Computed values

Task: estimate the PBEsol result for a sheet of VSe2 (+1.5% biaxial strain in its plane) (remark: not the ground state).
Answer: spin polarization near EF -11.67 %, maximum local spin moment 0.466 μB, strain-induced change in total energy 3.674 meV/atom and mean in-plane stress (σxx + σyy)/2 (negative in compression) 1.257 N/m

Q: What does LDA give for orthorhombic TiVO4 in Cmmm ((001) in-plane biaxial strain of +1%)?
A: The spin polarization near EF is 93.05 % and the maximum local spin moment is 0.875 μB.

Task: estimate the r²SCAN result for hexagonal CrTaTe4 in P-6m2.
Answer: spin polarization near EF 27.64 % and maximum local spin moment 2.686 μB

Task: estimate the PBEsol result for trigonal Cu2ZnSnO4 in P-3m1 ((0001) in-plane biaxial strain of +2.25%).
Answer: spin polarization near EF -43.57 %, maximum local spin moment 0.167 μB, strain-induced change in total energy 5.160 meV/atom and mean in-plane stress (negative in compression) 2.863 GPa

Task: estimate the WC result for BaCaMn2Bi4 in P4mm (+2% biaxial strain in the (100) plane) (remark: not the ground state).
Answer: spin polarization near EF -19.74 % and maximum local spin moment 3.770 μB

Q: What does PBE give for hexagonal Li2Fe3TeO8 in P6_3mc?
A: The spin polarization near EF is -35.03 % and the maximum local spin moment is 3.745 μB.

Q: What does WC give for hexagonal La2MoN2O2 in P-6m2 (pressure: 3 GPa) (remark: doubtful)?
A: The spin polarization near EF is -21.48 %.

Task: estimate the PBE result for tetragonal Sr2ZrRuO6 in P4/mmm (pressure: 2 GPa).
Answer: spin polarization near EF -49.79 %

Task: estimate the r²SCAN result for NaNi2 in Fd-3m.
Answer: spin polarization near EF -62.34 %

Q: What does PBEsol give for AgCuCoSn in F-43m (at 10 GPa) (remark: doubtful)?
A: The spin polarization near EF is -21.07 % and the maximum local spin moment is 0.395 μB.

Task: estimate the PBE result for bcc Fe in Im-3m (+3% biaxial strain in the (001) plane, other dimensions held) (remark: doubtful).
Answer: spin polarization near EF 5.49 %, strain-induced change in total energy 23.19 meV/atom and mean in-plane stress (negative in compression) 8.293 GPa

Q: What does PBEsol give for orthorhombic HfTi2VO8 in Pmmm (ε_[001] = +2%, uniaxial) (remark: doubtful)?
A: The spin polarization near EF is 90.67 %.

Task: estimate the PBE result for tetragonal W4VN5 in I4/m (pressure: 1.5 GPa).
Answer: spin polarization near EF 55.41 %

Q: What does PBE give for rhombohedral Mn3CoN in R3m?
A: The spin polarization near EF is 22.95 % and the maximum local spin moment is 1.386 μB.

Q: What does PBE give for rhombohedral Mn2NF in R-3m (remark: not the ground state; doubtful)?
A: The spin polarization near EF is 13.95 %.

Task: estimate the optB88-vdW result for Ru8SiGe3 in P-6m2.
Answer: spin polarization near EF -17.63 % and maximum local spin moment 0.787 μB

Q: What does PBE give for hexagonal LaFe3Si2 in P6/mmm (remark: not the ground state)?
A: The spin polarization near EF is -62.48 % and the maximum local spin moment is 1.333 μB.

Task: estimate the AM05 result for a two-dimensional crystal of HfMoZr2Te8.
Answer: spin polarization near EF 21.95 % and maximum local spin moment 0.587 μB

Task: estimate the PBE result for tetragonal Ni8CN in P4/mmm (FM spin arrangement) (remark: doubtful).
Answer: spin polarization near EF -40.34 %

Q: What does PBEsol give for trigonal Fe3Ir6GeSi2 in P-3m1?
A: The spin polarization near EF is -47.40 % and the maximum local spin moment is 2.885 μB.

Q: What does PBE give for tetragonal ordered Sr0.5Ca0.5MnBi2 in P4mm (ε_[100] = +2.4%, uniaxial) (remark: not the ground state)?
A: The spin polarization near EF is -23.26 %, the maximum local spin moment is 3.778 μB, the strain-induced change in total energy is 2.609 meV/atom and the uniaxial normal stress (compression negative) is 1.230 GPa.

Q: What does PBE give for tetragonal KLaRu2Se6 in P4/mmm?
A: The spin polarization near EF is -8.29 % and the maximum local spin moment is 0.672 μB.

Task: estimate the PBEsol result for tetragonal Ni4FePt3 in I4/mmm (remark: doubtful).
Answer: spin polarization near EF -56.28 %

Task: estimate the PBEsol result for tetragonal Pb2RuSnO6 in P4/mmm (remark: doubtful).
Answer: spin polarization near EF 5.65 % and maximum local spin moment 0.866 μB